Simulation summary

MoRh₂Ir (Ama2) was studied in DFT (r2SCAN), where its nearest-neighbour bond length d(Mo–Rh) equals 2.68 Å and its nearest-neighbour bond length d(Rh–Ir) equals 2.69 Å.
Ho3AlC (Pm-3m) was studied in DFT (r2SCAN), where its nearest-neighbour bond length d(Ho–C) equals 2.42 Å and its nearest-neighbour bond length d(Ho–Al) equals 3.42 Å.
Mg₄Rh₃Pd (I4/mmm) was studied in DFT (r2SCAN), where its nearest-neighbour bond length d(Mg–Rh) equals 2.67 Å and its nearest-neighbour bond length d(Mg–Pd) equals 2.70 Å.
K₂CaHgBr₆ (R3) was studied in r2SCAN+rVV10, where its nearest-neighbour bond length d(Hg–Br) equals 2.78 Å, its nearest-neighbour bond length d(Ca–Br) equals 2.84 Å and its nearest-neighbour bond length d(K–Br) equals 3.22 Å.